First-principles data

tetragonal SrPdSb (#109) / DFT (r2SCAN) / density of states within about 0.4 eV of the Fermi energy: 0.424 states/eV per atom
monoclinic La8Ag2Al(110) surface (#12), t_film = 14.8 Å / DFT (PBEsol) / vacuum work function: 2.84 eV
orthorhombic Hf2NiC(001) surface (#63), t_film = 8.4 Å / hybrid DFT (HSE06) / density of states within about 0.2 eV of the Fermi energy: 0.353 states/eV per atom
trigonal Ga2Al2P3As(11-20) surface (#156), t_film = 5.8 Å / PET-OMAD-S (machine-learned potential) / specific surface energy: 0.83 J m⁻²
monoclinic H2MnAsO5 (#15), neutral hydrogen vacancy (VH), 36-atom simulation cell / PBEsol+DMFT (remark: not the ground state) / largest persistent d-electron local moment in the paramagnet: 3.916 μB / max. instantaneous d moment: 3.995 μB
monoclinic Ta4W4Mo3 (#12) / DFT (PBEsol) / atomic volume: 16.2 A^3/atom
monoclinic LaPtGe3(100) surface (#10), t_film = 12.7 Å / hybrid DFT (HSE06) / vacuum work function: 4.13 eV
tetragonal LiSr2CuO4 (#123), potassium dopant on a lithium site (KLi), 1 out of 4 / hybrid DFT (HSE06) / calculated ε(lowest unoccupied) − ε(highest occupied): 1.735 eV